First-principles data

Q: What does LAK give for a neutral Mo-site vacancy (V_{Mo}) (next to 6 C) in C2CrMo3N2 (space group P3m1) (32-atom supercell, referenced to the pure elements) (remark: doubtful: it includes the strain energy of another functional's geometry)?
A: The energy of formation is 3.4 eV.

Task: estimate the vdW-DF3-opt1 result for a neutral Se-site vacancy (V_{Se}) in SSeW (space group Pmma) (24-atom supercell, referenced to the pure elements) (remark: doubtful: it includes the strain energy of another functional's geometry).
Answer: energy of formation 3.1 eV

Q: What does DFT-LDA give for a neutral H interstitial defect (H_{i}) in Br6MnTlV (space group P312) (27-atom supercell, referenced to the pure elements) (remark: doubtful: it includes the strain energy of another functional's geometry)?
A: The energy of formation is 0.8 eV.

Q: What does r2SCAN+rVV10 give for a neutral Rh-site vacancy (V_{Rh}) in FeNi2Rh (space group P4/mmm) (32-atom supercell, referenced to the pure elements) (remark: doubtful: it includes the strain energy of another functional's geometry)?
A: The energy of formation is 2.4 eV.

Q: What does SG4 give for neutral antisite S on the Se sublattice (S_{Se}) in BiKSSe (space group R3m) (28-atom supercell, referenced to the pure elements) (remark: doubtful: it includes the strain energy of another functional's geometry)?
A: The energy of formation is 0.1 eV.

Q: What does GGA-PBEsol give for a neutral O interstitial defect (O_{i}) in CuNb3 (space group P4/nmm) (Cu-rich environment, 32 atoms per supercell)?
A: The energy of formation is -2.8 eV.

Q: What does DFT-LDA give for a neutral Sr vacancy (site 1 of 2) in Sr2CaSnTe4 (space group P2/m) (32-atom cell, from the pure elements) (remark: doubtful: it includes the strain energy of another functional's geometry)?
A: The energy of formation is 4.9 eV.

Q: What does HSE06 hybrid DFT give for a neutral V vacancy (site 2 of 2) in TiV2MoN4 (space group P3m1) (32-atom cell, from the pure elements) (remark: doubtful: it includes the strain energy of another functional's geometry)?
A: The energy of formation is 2.0 eV.

Q: What does HSE06 hybrid DFT give for a neutral Co-site vacancy (V_{Co}) in Al5Co2Ta (space group I4/mmm) (40-atom supercell, referenced to the pure elements) (remark: doubtful: it includes the strain energy of another functional's geometry)?
A: The energy of formation is 1.2 eV.

Task: estimate the HSE06 hybrid DFT result for a neutral Sr-site vacancy (V_{Sr}) (site 1 of 2) in InLaSr2Te4 (space group P2/m) (32-atom supercell, referenced to the pure elements) (remark: doubtful: it includes the strain energy of another functional's geometry).
Answer: energy of formation 4.3 eV

Task: estimate the HSE06 hybrid DFT result for a neutral Ru-on-Al antisite in ZrRuAl (space group Cmcm) (36-atom cell, from the pure elements) (remark: doubtful: it includes the strain energy of another functional's geometry).
Answer: energy of formation 1.9 eV

Q: What does r2SCAN meta-GGA give for a neutral S-site vacancy (V_{S}) (next to 6 Sc) in S3Sc2Zr (space group P63/mmc) (36-atom supercell, referenced to the pure elements)?
A: The energy of formation is 4.2 eV.

Task: estimate the HSE06 hybrid DFT result for neutral antisite Al on the Ti sublattice (Al_{Ti}) in AlMg2S8Ti3 (space group R-3m) (28-atom supercell, referenced to the pure elements) (remark: doubtful: it includes the strain energy of another functional's geometry).
Answer: energy of formation 1.1 eV

Q: What does HSE06 hybrid DFT give for a neutral B vacancy in CaYPd8B2 (space group P-31m) (36-atom cell, from the pure elements) (remark: doubtful: it includes the strain energy of another functional's geometry)?
A: The energy of formation is 1.0 eV.

Q: What does PET-OMAD-S (machine-learned potential) give for a neutral Ge-site vacancy (V_{Ge}) (site 2 of 7) in CGe7Si4Sn4 (space group Pm) (32-atom supercell, referenced to the pure elements)?
A: The energy of formation is 1.9 eV.

Q: What does HSE06 hybrid DFT give for neutral interstitial Sr (Sr_{i}) in Ba2CuSr2 (space group P4/mmm) (30-atom supercell, referenced to the pure elements) (remark: doubtful: it includes the strain energy of another functional's geometry)?
A: The energy of formation is 0.8 eV.

Q: What does r2SCAN meta-GGA give for a neutral He interstitial defect (He_{i}) in Ca2CoN2Ni (space group Pmmm) (24-atom supercell, referenced to the pure elements)?
A: The energy of formation is 1.9 eV.

Q: What does DFT-LDA give for a neutral Y-on-Sc antisite (site 3 of 5) in YSc5InN7 (space group Cm) (28-atom cell, from the pure elements) (remark: doubtful: it includes the strain energy of another functional's geometry)?
A: The energy of formation is 0.4 eV.

Q: What does GGA-PBEsol give for neutral antisite Au on the Ni sublattice (Au_{Ni}) in AuNi4Sc (space group F-43m) (24-atom supercell, referenced to the pure elements)?
A: The energy of formation is 0.3 eV.

Task: estimate the r2SCAN meta-GGA result for a neutral Cu interstitial defect (Cu_{i}) in Ge4O9Sn (space group C2) (28-atom supercell, referenced to the pure elements).
Answer: energy of formation 1.9 eV

Q: What does HSE06 hybrid DFT give for a neutral N interstitial in Ta4Rh3 (space group P6/mmm) (28-atom cell, Ta-rich) (remark: doubtful: it includes the strain energy of another functional's geometry)?
A: The energy of formation is -0.7 eV.

Task: estimate the PET-OMat-S (machine-learned potential) result for a neutral Fe vacancy in FeMnAl2 (space group P4/mmm) (32-atom cell, from the pure elements).
Answer: energy of formation 1.0 eV

Q: What does HSE06 hybrid DFT give for a neutral Mg vacancy in RbMgH2F (space group P4/mmm) (40-atom cell, from the pure elements) (remark: doubtful: it includes the strain energy of another functional's geometry)?
A: The energy of formation is 6.8 eV.

Task: estimate the HSE06 hybrid DFT result for neutral interstitial Zn (Zn_{i}) in NiScZn3 (space group Pm-3m) (30-atom supercell, referenced to the pure elements) (remark: doubtful: it includes the strain energy of another functional's geometry).
Answer: energy of formation 1.0 eV

Task: estimate the r2SCAN+SOC result for neutral interstitial Rh (Rh_{i}) in CuRh2Sr3 (space group R-3c) (24-atom supercell, referenced to the pure elements) (remark: doubtful: it includes the strain energy of another functional's geometry).
Answer: energy of formation 0.9 eV

Task: estimate the SevenNet-0 (machine-learned potential) result for a neutral Zr-site vacancy (V_{Zr}) (site 2 of 2) in C2SeSnZr4 (space group P-6m2) (32-atom supercell, referenced to the pure elements).
Answer: energy of formation 3.6 eV

Task: estimate the AM05 result for neutral antisite Y on the Al sublattice (Y_{Al}) in AlSn2Y (space group P4/mmm) (32-atom supercell, referenced to the pure elements) (remark: doubtful: it includes the strain energy of another functional's geometry).
Answer: energy of formation -1.0 eV

Q: What does GGA-PBEsol give for a neutral Te-site vacancy (V_{Te}) in AgAlAu2Te4 (space group I-42m) (32-atom supercell, referenced to the pure elements)?
A: The energy of formation is 1.2 eV.

Q: What does GGA-PBEsol give for a neutral Co-site vacancy (V_{Co}) in CoIr2Mn (space group P4/mmm) (32-atom supercell, referenced to the pure elements) (remark: doubtful)?
A: The energy of formation is 2.2 eV.

Q: What does HSE06 hybrid DFT give for a neutral W-site vacancy (V_{W}) (next to 3 S and 3 Te) in SSeTe2W2 (space group P3m1) (24-atom supercell, referenced to the pure elements) (remark: doubtful: it includes the strain energy of another functional's geometry)?
A: The energy of formation is 3.7 eV.

Q: What does r2SCAN meta-GGA give for neutral antisite Rh on the Zr sublattice (Rh_{Zr}) in HfMoRhZr (space group F-43m) (32-atom supercell, referenced to the pure elements)?
A: The energy of formation is 0.8 eV.

Q: What does vdW-DF give for a neutral Zn-site vacancy (V_{Zn}) (next to 3 Se and 1 Te) in Se3TeZn4 (space group Amm2) (32-atom supercell, referenced to the pure elements) (remark: doubtful: it includes the strain energy of another functional's geometry)?
A: The energy of formation is 2.0 eV.